Formula & Symmetry & Case & Functional & Result \\
\hline
CmS$_2$ & P2$_1$/m, No. 11 & +1.6% uniaxial strain along [001] & r2SCAN meta-GGA & highest phonon frequency at q = 0 for the cell used in the calculation 299.5 cm-1; max. atomic spin moment m$_s$ 6.729 μB; total energy per atom referenced to zero strain 2.290 meV per atom; axial stress under uniaxial loading (tensile positive) 2.146 GPa \\
In$_2$AsPS$_6$ & Pmmm, No. 47 & - & PET-OMAD-S (machine-learned potential) & highest phonon frequency at q = 0 for the cell used in the calculation 610.6 cm-1; configurational energy (Imm2 ordering taken as zero) 0.913 meV per atom \\
Tl$_2$CdPbS$_4$ & P4/nbm, No. 125 & - & SevenNet-0 (machine-learned potential) & highest phonon frequency at q = 0 for the cell used in the calculation 281.3 cm-1; configurational energy (I$\bar{4}$2m ordering taken as zero) 0.602 meV per atom \\
CaRuPb$_2$O$_6$ & R$\bar{3}$, No. 148 & R-3 order with 50% unlike pairs & MACE-MPA-0 (machine-learned potential) & highest phonon frequency at q = 0 for the cell used in the calculation 564.1 cm-1; total energy minus that of the R$\bar{3}$ configuration in which 57% of pairs are unlike 49.70 meV per atom \\